Calculated properties

crystal; space group; case; method; remark; m_e* [m_e]
Bi1 La1 O6 Zn2; R-3; -; DFT-PBEsol; -; 0.46
gahnite (ZnAl2O4); -; +4.5% shear strain between [001] and [110]; DFT-HSE06; -; 0.37
F8 Hf1 In2; C2/m; -; DFT (LDA); doubtful; 0.91
Bi1 Cs3 Cu1 Rb2 Sb1; R3m; at 4 GPa; BEEF-vdW; -; 0.53
S4 Se2 Sn3; -; two-dimensional crystal; GLLB-SC; doubtful; 0.39
ordered Cd0.75Mg0.25Se; R3m; -; BEEF-vdW; -; 0.09
Te2AsPCl2; Cm; -; OFR2; -; 0.28
Hg1 Li2 Se4 Si1; Ama2; -; SCAN+rVV10; -; 0.14
ordered NaTaSe1.5S0.5; P3m1; +1% biaxial strain in the (0001) plane; DFT-PBEsol; -; 0.49
Cd6 S5 Se1; R3m; -; BLYP+D3(BJ); -; 0.11
LiTlO; P63mc; -; DFT-r2SCAN; -; 0.29
As1 C1 Cl1; I4mm; at 1.5 GPa; r2SCAN+D3(BJ); -; 0.85
ordered Mg0.5Hg0.5GeP2; I-4; -; PBEsol+D3; doubtful; 0.12
ordered BiSbS0.5Te2.5; R3m; -; rev-vdW-DF2; doubtful: the gap is so narrow that the bands may be inverted; 0.16
C10H10O4Te2; P-1; -; SG4; doubtful; 1.87
ordered Sn0.5Ge0.25Si0.25O2; I-4; -; MS2; -; 0.22